DFT results

compound	space group	case	theory	result	expt.
Ru$_2$Al$_3$	-	(001)-oriented slab, about 14 Å thick, with Ti for the outermost Al	GGA-PBEsol	work function 3.70 eV	-
PdPtSe$_2$S$_2$	P$\bar{1}$, No. 2	isolated sheet, 1 layer	HSE06@PBE	calculated band-gap energy 2.07 eV	-
BaLi$_2$GeS$_4$	I$\bar{4}$2m, No. 121	-	r²SCAN	a-axis lattice constant 6.666 Å; unit-cell parameter c 8.142 Å; volumetric mass density 3.232 g/cc; avg. NN distance r$_{NN}$ 2.418 Å; shortest interatomic distance d$_{min}$ 2.220 Å	a = 6.638, c = 8.033 Å (tetragonal), density = 3.303 g/cm³ (tetragonal, X-ray density)
Ga2CO	R3m	(11-20) surface, 9.9 Å film	GGA-PBEsol	avg. NN distance r$_{NN}$ 1.909 Å; film thickness t from the outermost nuclear positions 8.775 Å; shortest interatomic distance d$_{min}$ 1.823 Å	-
HfC	P63/mmc	(0001) surface, 11.6 Å film	GGA-PBEsol	calculated band-gap energy 0.33 eV	-
BaSrHf2O6	I-42m	-	GGA-PBE	electron effective mass m* 0.63 mₑ	-
calcite-type VBO$_3$	R$\bar{3}$c, No. 167	Hf substituting for vanadium, 1 in 8	GGA-PBE	density of states within about 0.4 eV of the Fermi energy 0.381 states/eV per atom; spin polarization ratio near the Fermi energy 100 %; total spin magnetic moment of the cell 15 μB; largest local magnetic moment (spin contribution) 2.045 μB	-
C49-TiSi$_2$ (100)	-	7.0 Å film	GGA-PBE	density of states within about 0.2 eV of the Fermi energy 0.602 states/eV per atom	-